Within hybrid DFT (HSE06), the (11-20) surface of MgHg2STe2 [P3m1] (6.7 Å film) is found to have an electron affinity (EA) of 4.01 eV. The (100) face of ordered Sn₀.₅Ge₀.₅O₂ [P4̄2₁m] (thickness t = 4.6 Å) was studied in HSE06@PBE, where its electron affinity (EA) equals 5.45 eV. The (100) face of perovskite BaZrS₃ [Pnma] (thickness t = 10.6 Å) was studied in HSE06@PBE, where its electron affinity (EA) equals 4.31 eV. The (100) surface of HfZrO4 [Pmmn] (3.6 Å film) was studied in HSE06@PBE, where its electron affinity (EA) equals 1.78 eV. The (110) face of B3 ZnO (thickness t = 11.3 Å) was studied in DFT (r2SCAN), where its electron affinity (EA) equals 4.63 eV. Experiment gives ZnO (P63mc) an electron affinity of 4.2 eV (approximate). The (11-20) surface of In2AlSb2As [P3m1] (4.4 Å film) was studied in DFT (PBE), where its electron affinity (EA) equals 3.43 eV. Within DFT-LDA, the (112̄0) face of rhombohedral Bi (thickness t = 6.9 Å) is found to have an electron affinity (EA) of 4.39 eV. The (010) face of ordered Hf₀.₅Ti₀.₅O₂ [P2₁2₁2] (thickness t = 5.1 Å) was studied in HSEsol, where its electron affinity (EA) equals 3.29 eV. The (112̄0) face of MgScAlO₄ [R3m] (thickness t = 8.2 Å) was studied in DFT (r2SCAN), where its electron affinity (EA) equals 1.58 eV. Within PBE+D3(BJ), the (112̄0) face of NaBiS₂ [R3̄m] (thickness t = 8.0 Å) is found to have an electron affinity (EA) of 2.90 eV. A sheet of SnBiSbTe4 [R3m] (1 layer) was studied in rev-vdW-DF2, where its electron affinity (EA) equals 4.52 eV. The (100) face of rutile-type SiO₂ (thickness t = 6.3 Å) was studied in DFT (r2SCAN), where its electron affinity (EA) equals 3.88 eV. In the lab, SiO2 (phase not stated) shows an electron affinity of 0.9 eV.